{"formula": "Zr₄NiGa", "sg": "I422, #97", "case": "(100)-oriented surface, 6.7 Å slab", "xc": "DFT (r2SCAN)", "electronic DOS in a window of about ±0.2 eV centered on the Fermi energy [states/eV per atom]": 0.935}